Simulation summary

Crystal & Case & Method & Remark & Result \\
\hline
unsupported (001) nanosheet comprising 2 cationic layers of m-Hf0.5Zr0.5O2 (P21/c) & Hf and Zr in alternate planes, bare & r2SCAN+rVV10 & not checked against measurements; it may have no barrier to the lower form; only metastable & avg. O bond length (O CN = 2, lower-E_vac side) 2.01 Å; mean Bader charge on O atoms coordinated by 2 cations on the lower-vacuum-level face -1.23 e; avg. O bond length (O CN = 3, lower-E_vac side) 2.15 Å; mean Bader charge on O atoms coordinated by 3 cations on the lower-vacuum-level face -1.34 e; avg. O bond length (O CN = 4, lower-E_vac side) 2.21 Å; mean Bader charge on O atoms coordinated by 4 cations on the lower-vacuum-level face -1.35 e \\
freestanding (100)-oriented nonpolar Pbcn ZrO2 thin film with a thickness of 6 cation layers & indexed on a 5.0 × 5.6 × 5.2 Å cell, in-plane lattice relaxed, with areas as cut, bare & r2SCAN+rVV10 & not checked against measurements; the Pbcn crystal isn't quite a minimum; the film left that phase as it relaxed, and what it became depends on the search & mean cation–O bond length for 2-coordinate O on the higher-vacuum-level side 2.04 Å; ⟨q_Bader⟩ of O bound to 2 cations at the higher-E_vac surface -1.27 e; mean cation–O bond length for 3-coordinate O on the higher-vacuum-level side 2.13 Å; ⟨q_Bader⟩ of O bound to 3 cations at the higher-E_vac surface -1.35 e; mean cation–O bond length for 4-coordinate O on the higher-vacuum-level side 2.22 Å; ⟨q_Bader⟩ of O bound to 4 cations at the higher-E_vac surface -1.36 e \\
freestanding (101)-oriented HfO2 thin film 6 cation layers thick, cut from the ferroelectric orthorhombic Pca2_1 phase & polar axis c, with 1 × (OH⁻ added on the positive face and H⁺ added on the negative face) per 36 Å² cell & r2SCAN+rVV10 & not checked against measurements & ⟨M–O⟩ bond length of 2-coordinated O at the positive polar (P⁺) termination 2.02 Å; average Bader charge of 2-fold coordinated O on the positive polar surface -1.28 e; ⟨M–O⟩ bond length of 3-coordinated O at the positive polar (P⁺) termination 2.16 Å; average Bader charge of 3-fold coordinated O on the positive polar surface -1.32 e; mean bond length ⟨d⟩ between OH and its 2 cation neighbours on the face with positive bound charge 2.20 Å; average Bader charge of OH coordinated to 2 cations on the positively polarized surface -0.69 e \\
freestanding (210)-oriented brookite (Pbca) TiO2 film 4 cation layers thick & indexed on a 9.2 × 5.4 × 5.1 Å cell, bare & r2SCAN+rVV10 & not checked against measurements & avg. bond length of surface O (CN = 2) 1.83 Å; average Bader charge of 2-fold coordinated surface O -1.03 e; avg. bond length of surface O (CN = 3) 1.96 Å; average Bader charge of 3-fold coordinated surface O -1.21 e \\
free-standing (010) nanosheet of β-Ga2O3 (C2/m) containing 7 layers of cations & indexed on a 12.2 × 3.0 × 5.8 Å cell, bare & r2SCAN+rVV10 & not checked against measurements; it may have no barrier to the lower form; only metastable & mean cation–O bond length for 2-coordinate O on the higher-vacuum-level side 1.79 Å; ⟨q_Bader⟩ of O bound to 2 cations at the higher-E_vac surface -1.23 e; mean cation–O bond length for 3-coordinate O on the higher-vacuum-level side 1.93 Å; ⟨q_Bader⟩ of O bound to 3 cations at the higher-E_vac surface -1.26 e \\
unsupported (110) slab of rutile GeO2 (space group P42/mnm) containing 6 cation layers & bare & r2SCAN+rVV10 & not checked against measurements & avg. bond length of surface O (CN = 2) 1.79 Å; average Bader charge of 2-fold coordinated surface O -1.21 e; avg. bond length of surface O (CN = 3) 1.91 Å; average Bader charge of 3-fold coordinated surface O -1.26 e \\